Calculated properties

Compound  Symmetry  System  Method  Remark  Result
Ag3Pt2Sc3  #157  neutral N at an interstitial site, 24 atoms per supercell  HSE06  -  N(E) within ~0.4 eV of EF 0.410 states/eV per atom
SnRuU  #157  In-on-Sn substitution, 1 in every 9 substituted  AM05  -  N(E) within ~0.4 eV of EF 1.920 states/eV per atom; spin polarization near EF 57.17 %; total magnetization of the cell 11.21 μ_B; maximum spin magnetic moment on a single atom 1.414 μ_B
WNbGeSi3  #99  -  LAK  -  N(E) within ~0.4 eV of EF 0.223 states/eV per atom
Ti2IrAl3  P63/mmc  -  HISS  -  N(E) within ~0.4 eV of EF 0.364 states/eV per atom; spin polarization near EF 21.97 %; maximum spin magnetic moment on a single atom 1.175 μ_B
In4AuPd5  #123  Li-on-Au substitution, 1 in every 4 substituted  PBEsol  -  N(E) within ~0.4 eV of EF 0.343 states/eV per atom
Y8Ge3Se5  #166  -  r2SCAN  -  N(E) within ~0.4 eV of EF 0.238 states/eV per atom
ZnCuNiSr  #160  Co-on-Ni substitution, 1 in every 8 substituted  WC  -  N(E) within ~0.4 eV of EF 0.562 states/eV per atom
Al2GaHf  #69  -  r2SCAN+rVV10  -  N(E) within ~0.4 eV of EF 0.279 states/eV per atom
Rh3MnHf4  #123  Co-on-Rh substitution (next to 8 Hf and 6 Rh), 1 in every 12 substituted  r2SCAN  -  N(E) within ~0.4 eV of EF 0.574 states/eV per atom; spin polarization near EF 0.12 %; maximum spin magnetic moment on a single atom 1.629 μ_B
Pd8Pt11FeMg8  #8  -  r2SCAN  -  N(E) within ~0.4 eV of EF 0.529 states/eV per atom; spin polarization near EF -11.63 %; maximum spin magnetic moment on a single atom 3.497 μ_B
In2ScPd3  P4/mmm  -  PBEsol  -  N(E) within ~0.4 eV of EF 0.450 states/eV per atom
VBr2I  #63  -  r2SCAN+D3(BJ)-ATM  doubtful: the cells may differ in a second way, such as a distortion that only some of them made, so their differences needn't come from the stated change  N(E) within ~0.4 eV of EF 0.403 states/eV per atom; spin polarization near EF 98.83 %
NiEu2BaO5  #71  -  PBEsol  -  N(E) within ~0.4 eV of EF 1.573 states/eV per atom; spin polarization near EF 91.13 %; maximum spin magnetic moment on a single atom 6.216 μ_B
Zn4CuCa2Ge3  #21  -  LDA  -  N(E) within ~0.4 eV of EF 0.256 states/eV per atom
Zn8Ir4Ca  #139  Au-on-Ir substitution, doped with 6.25% gold  HSE06  -  N(E) within ~0.4 eV of EF 0.275 states/eV per atom
Zn3AgAu4Ba2  #21  -  SOGGA  -  N(E) within ~0.4 eV of EF 0.413 states/eV per atom
RhAg5Ir8  #38  -  r2SCAN  -  N(E) within ~0.4 eV of EF 0.846 states/eV per atom; ΔH_mix relative to Ir4Rh3 (I4/mmm) and Ir4Ag3 (I4/mmm) 66.76 meV per atom
SnCu3  #194  -  r2SCAN  -  N(E) within ~0.4 eV of EF 0.274 states/eV per atom
Co9Se8  #139  -  PBEsol  -  N(E) within ~0.4 eV of EF 0.533 states/eV per atom
CuNiNb6  #139  -  SG4  -  N(E) within ~0.4 eV of EF 1.006 states/eV per atom
SnHf5Sb2  #15  Ge-on-Sn substitution, 1 in every 4 substituted  r2SCAN  -  N(E) within ~0.4 eV of EF 0.629 states/eV per atom
CrPtPd6  P4/mmm  neutral Pt-on-Pd antisite (site 1 of 2), 32-atom cell  HSE06  -  N(E) within ~0.4 eV of EF 0.721 states/eV per atom; spin polarization near EF 55.32 %; maximum spin magnetic moment on a single atom 3.696 μ_B
HfY5P6  #12  As-on-P substitution (site 1 of 2), 1 in every 18 substituted  r2SCAN  -  N(E) within ~0.4 eV of EF 0.172 states/eV per atom
ScB2C  Pmma  -  HSE06  -  N(E) within ~0.4 eV of EF 0.205 states/eV per atom
SnNiSc  #189  neutral vacancy on the Sn sublattice, 27 atoms per supercell  HSE06  -  N(E) within ~0.4 eV of EF 0.351 states/eV per atom
AlPt5  #65  Ni-on-Pt substitution (site 1 of 3), 1 in every 30 substituted  EV93  -  N(E) within ~0.4 eV of EF 0.748 states/eV per atom; total magnetization of the cell 0.017 μ_B; maximum spin magnetic moment on a single atom 0.002 μ_B
WPdP2  #194  -  SG4  -  N(E) within ~0.4 eV of EF 0.287 states/eV per atom
RuY3Ba  #194  neutral vacancy on the Y sublattice, 30 atoms per supercell  r2SCAN+D3(BJ)  -  N(E) within ~0.4 eV of EF 0.926 states/eV per atom
Ta4SiSe8  #216  Bi-on-Si substitution, 1 in every 4 substituted  LDA  -  N(E) within ~0.4 eV of EF 0.539 states/eV per atom
SnAg5Mg6  #71  -  HSE03  -  N(E) within ~0.4 eV of EF 0.242 states/eV per atom
Sn9La2Mg  #123  neutral antisite Mg on the La sublattice, 24 atoms per supercell  HSE03  -  N(E) within ~0.4 eV of EF 0.429 states/eV per atom
ScPdZn4  F-43m  neutral Sc vacancy, 24-atom cell  PBEsol  doubtful  N(E) within ~0.4 eV of EF 0.451 states/eV per atom